Q: What does RPBE on r²SCAN geometries give for the recoil ejection of Cl from the surface of initially bare Si(100), with buckled dimers (p(2×2)), then modified (added Cl: 1.7 per nm²) (kick along the outward normal to the Cl atom, which has 1 Cl-Si bond to the surface and is outermost, 1.18 nm² cell at 0 K) (remark: the same calculation in r2SCAN missed its lab check on differences between elements' cohesive energies)?
A: The energy cost of removing a neutral chlorine atom with all atomic positions fixed is 3.86 eV.